Calculated properties

CdHg<sub>2</sub>Zn<sub>2</sub>Te<sub>5</sub> (I-4m2); r2SCAN meta-GGA; formation energy: -0.41 eV/atom
Al5P2Sb3 (R3m); DFT-LDA (remark: doubtful: it includes the strain energy of another functional's geometry); formation energy: -0.29 eV/atom
Zn2GeO4 (R-3); DFT-LDA (remark: doubtful: it includes the strain energy of another functional's geometry); formation energy: -1.86 eV/atom
NaAl<sub>2</sub>TaO<sub>6</sub> (R-3); RPA@r2SCAN (remark: doubtful: it includes the strain energy of another functional's geometry); formation energy: -2.95 eV/atom
Mo3S3SeTe2 (Cm), sheet, 1 layer; DFT-LDA (remark: doubtful: it includes the strain energy of another functional's geometry); formation energy: -0.70 eV/atom
Ba2SrIn2As4 (C2/m); HSE06 hybrid DFT; formation energy: -0.99 eV/atom
Sc2Zr2N3 (C2/m); r2SCAN+SOC (remark: doubtful: it includes the strain energy of another functional's geometry); formation energy: -1.79 eV/atom
MnPt<sub>4</sub>Fe<sub>2</sub>Co<sub>3</sub> (P2/m); PET-OMat-S (machine-learned potential); formation energy: -0.12 eV/atom
Cs<sub>2</sub>MgSi (Cmcm); PET-OMat-S (machine-learned potential); formation energy: 0.07 eV/atom
Fr2AsOF5 (I4mm); HSE06 hybrid DFT; formation energy: -2.41 eV/atom
SrAgVTe3 (P21/m); r2SCAN meta-GGA; formation energy: -0.87 eV/atom
SrPdSb (P6<sub>3</sub>/mmc); DFT-LDA (remark: doubtful: it includes the strain energy of another functional's geometry); formation energy: -0.89 eV/atom
LaIrGe (P63/mmc); HSE06 hybrid DFT (remark: doubtful: it includes the strain energy of another functional's geometry); formation energy: -0.91 eV/atom
Fe<sub>2</sub>Te (P-3m1), sheet, 1-layer slab; DFT-LDA (remark: doubtful); formation energy: 0.00 eV/atom
ZrTi<sub>2</sub>Fe<sub>3</sub> (P4/mmm); BEEF-vdW (remark: doubtful: it includes the strain energy of another functional's geometry); formation energy: -0.29 eV/atom
HgSbAs (R3m); GGA-PBEsol; formation energy: 0.07 eV/atom
CsCuF<sub>3</sub> (P4/mbm); SevenNet-0 (machine-learned potential); formation energy: -2.03 eV/atom
Ti<sub>4</sub>GaSn (P-6m2); PET-OMAD-S (machine-learned potential); formation energy: -0.41 eV/atom
Ba<sub>2</sub>Mg<sub>6</sub>Ge<sub>3</sub> (P-62m); GGA-PBEsol; formation energy: -0.37 eV/atom
Ca5LaN4 (C2/m); GGA-PBEsol; formation energy: -0.91 eV/atom
Ti<sub>3</sub>Ga<sub>2</sub>N (P4<sub>1</sub>32); PET-MAD-S 1.6 (machine-learned potential); formation energy: -0.99 eV/atom
Ti<sub>6</sub>Ta<sub>2</sub>Mo (P-3); GGA-PBEsol; formation energy: 0.01 eV/atom
SrMg3C8 (Cm); RPA@r2SCAN; formation energy: 0.17 eV/atom
Sn<sub>2</sub>Ge<sub>6</sub>Se<sub>3</sub>STe<sub>4</sub> (Pm); PET-OMat-S (machine-learned potential); formation energy: -0.20 eV/atom